DFT results

Calculations on the reaction cyclo[CH2CH2CH2CHCH]* → cyclo[CH2CH2CHCHCH]* + H* on Si/Ti-terminated C54-TiSi2(131) (axes a < b < c) with optB88-vdW//rev-vdW-DF2 (remark: the same calculation in rev-vdW-DF2 missed its lab check) yield an intrinsic activation energy of the surface step, from the adsorbed reactant of 0.58 eV and an ETS − E(gas-phase reactant) of -0.68 eV.
Calculations on the reaction iPr-amd* → CH3CH(CH3)NC(CH2)NCH(CH3)CH3* + H* on Al/Cu-terminated η2-CuAl(001) (axes b < c < a) (iPr-amd: N,N'-diisopropylacetamidinate) with optB88-vdW//rev-vdW-DF2 (remark: the same calculation in rev-vdW-DF2 missed its lab check) yield an intrinsic activation energy of the surface step, from the adsorbed reactant of 1.43 eV.
With r2SCAN+rVV10//rev-vdW-DF2, we obtain for the dissociation of adsorbed CH3CH(CH3)OH into adsorbed CH3CH(CH2)OH and H on Rh(111) at an EtCp precoverage of 1.9 nm⁻² (1.57 nm² cell) (remark: the same calculation in rev-vdW-DF2 missed its lab check on clean surfaces' barriers; the slab's lower magnetic state isn't used) an intrinsic activation energy of the surface step, from the adsorbed reactant of 0.75 eV.
With r2SCAN+rVV10//rev-vdW-DF2, we obtain for CH3CCCCH2* → CH3CC* + CH2C* on the Al/Rh-terminated RhAl(110) surface with 15.8 preadsorbed Al atoms/nm² (1.01 nm² cell) (remark: the same calculation in rev-vdW-DF2 missed its lab check on clean surfaces' barriers; the surface itself rearranges; only an estimate, as no saddle converged) an intrinsic activation energy of the surface step, from the adsorbed reactant of 0.89 eV and an Ea,rev (from separately adsorbed products) of 1.06 eV.
Calculations on the reaction Cu(hfac)(vtms)* → Cu(hfac)* + vtms* on Al/Cu-terminated θ-CuAl2(101) (hfac: hexafluoroacetylacetonate, vtms: vinyltrimethylsilane, SiC5H12) with RPBE//rev-vdW-DF2 yield an intrinsic activation energy of the surface step, from the adsorbed reactant of 0.20 eV and an ETS − E(gas-phase reactant) of -0.01 eV.
With rev-vdW-DF2, we obtain for the reaction HfH(cyclo[CCHCHCHCH])Cp(NH)* → Hf(cyclo[CCHCHCHCH])Cp(NH)* + H* on Hf/N-terminated HfN(100) (remark: this method missed its lab check) an intrinsic activation energy of the surface step, from the adsorbed reactant of 0.67 eV.
With rev-vdW-DF2, we obtain for Ir(CH2CHCH2)3(a) → Ir(CH2CHCH2)2(CH2CHCH)(a) + H(a) on the Ir(211) surface with a preadsorbed oxygen density of 7.7 atoms/nm² (1.82 nm² cell) (remark: this method missed its lab check on clean surfaces' barriers) an intrinsic activation energy of the surface step, from the adsorbed reactant of 0.66 eV and an ETS − E(gas-phase reactant) of -1.49 eV.
With RPBE//rev-vdW-DF2, we obtain for dissociation of adsorbed SiHCl3 into SiCl3* and H* on Si-terminated NiSi2(111) bearing 7.8 CO per nm² (1.15 nm² cell) (remark: the surface itself rearranges; the layer rearranges into a lower form than its reference; the layer has a lower arrangement that the search missed; counts from the reactant's rearranged layer; the top may be too high, as its layer is in a higher form than the reactant's; the layer is metastable; only an estimate, as no saddle converged; the reactant is unbound in this method, so this means little) an intrinsic activation energy of the surface step, from the adsorbed reactant of 1.05 eV.
Calculations on the reaction CH2CCHCCH* → CH2CCHC* + CH* on Sc/Si-terminated ScSi(010) (axes c < a < b) with r2SCAN+rVV10//rev-vdW-DF2 (remark: the same calculation in rev-vdW-DF2 missed its lab check) yield an intrinsic activation energy of the surface step, from the adsorbed reactant of 1.14 eV and an ETS − E(gas-phase reactant) of -2.67 eV.
With RPBE//rev-vdW-DF2, we obtain for the reaction C2H5* → CH3CH* + H* on Al-terminated Al3Ti(110) precovered with 10.7 C per nm² (1.4 nm² cell) (remark: the surface itself rearranges; the layer rearranges into a lower form than its reference; the layer has a lower arrangement that the search missed; the barrier may be too high, as the path starts above the reactants' lowest state; counts from the reactant's rearranged layer; the top may be too high, as its layer is in a higher form than the reactant's; may include a further rebuilding of the surface) an intrinsic activation energy of the surface step, from the adsorbed reactant of 2.21 eV.
Calculations on CH3NC(CH2)N(ads) → CH2CN(ads) + CH3N(ads) on NiAl(100) with Al termination with RPBE//rev-vdW-DF2 yield an intrinsic activation energy of the surface step, from the adsorbed reactant of 1.14 eV.
Calculations on the decomposition of CoH(PF3)4* to Co(PF3)4* + H* over silicon-terminated CoSi2(111) with preadsorbed chlorine (5.4 atoms/nm²) (1.49 nm² cell) with RPBE//rev-vdW-DF2 (remark: only an estimate, as no saddle converged; the reactant is unbound in this method, so this means little) yield an intrinsic activation energy of the surface step, from the adsorbed reactant of 1.08 eV.
Calculations on the reaction MoCp2Cl2* → MoCp2Cl* + Cl* on Mo(110) precovered with 9.1 NH per nm² (1.75 nm² cell) with RPBE//rev-vdW-DF2 (remark: the layer rearranges into a higher form than its reference, and a lower one may exist; an adsorbed state may be short-lived; the layer has a lower arrangement that the search missed; the reactant is unbound in this method, so this means little) yield an intrinsic activation energy of the surface step, from the adsorbed reactant of 0.09 eV.
With r2SCAN+rVV10//rev-vdW-DF2, we obtain for the reaction SiCl2CH3* → SiClCH3* + Cl* on Ni/Si-terminated NiSi(010) (axes b < a < c) (remark: the same calculation in rev-vdW-DF2 missed its lab check) an intrinsic activation energy of the surface step, from the adsorbed reactant of 0.38 eV.
Calculations on the reaction cyclo[C(CHCH2)CHCHCHCH]* → cyclo[C(CHCH)CHCHCHCH]* + H* on Al/Ru-terminated RuAl(110) with RPBE//rev-vdW-DF2 yield an intrinsic activation energy of the surface step, from the adsorbed reactant of 0.26 eV.
With optB88-vdW//rev-vdW-DF2, we obtain for the reaction TiCpCl3* → TiCpCl2* + Cl* on Si/Ti-terminated Ti5Si3(0001) (remark: the same calculation in rev-vdW-DF2 missed its lab check; the program warned about an electronic state; the path may rise further; it probably has a faster way to split; only an estimate, as no saddle converged) an intrinsic activation energy of the surface step, from the adsorbed reactant of 0.01 eV and an ETS − E(gas-phase reactant) of -2.59 eV.